Computed values

breithauptite (NiSb) (P63/mmc), +1% biaxial strain in the (0001) plane by DFT-PBEsol -> near-Fermi-level density of states (DOS, window half-width ≈ 0.2 eV) 0.538 states/eV per atom, average Fermi velocity 5.881 10⁵ m/s, strain energy per atom 2.153 meV atom⁻¹, average in-plane normal stress (+ tensile, − compressive) 2.004 GPa
IrCo3 (R-3m) by DFT-r2SCAN -> near-Fermi-level density of states (DOS, window half-width ≈ 0.2 eV) 0.893 states/eV per atom, average Fermi velocity 3.877 10⁵ m/s, spin polarisation in the vicinity of the Fermi level -66.86 %, highest spin moment of any atom 2.070 Bohr magnetons